Computed values

Si0.5Ge0.5(100)-(2×1), with one H on each dimer atom, then modified (H replaced by Cl: 0.8 per nm²), recoil ejection of Cl from the surface, kick along the outward normal to the Cl atom, which has 1 Cl-Si bond to the surface and is outermost, 1.22 nm² cell at 0 K | r²SCAN+rVV10 on r²SCAN geometries (remark: not checked against measurements) | frozen-geometry removal energy E_rem of neutral Cl 4.25 eV
amorphous ternary oxide containing indium and zinc in a mole ratio of 1 to 2, O atom (bonded to 2 In and 3 Zn; 2.84 Å from the defect) at an O vacancy (charge +2; the missing O was bonded to 2 In and 2 Zn; nearest metals In at 2.4 Å, Zn at 2.5 Å, Zn at 2.7 Å, In at 2.8 Å and Zn at 2.9 Å) | DFT (r2SCAN) (remark: such values missed their lab check; a learned potential made the glass; includes a lasting rearrangement of the glass) | oxygen-17 quadrupolar coupling C_Q 3.23 MHz | asymmetry parameter of the nuclear quadrupole interaction 0.83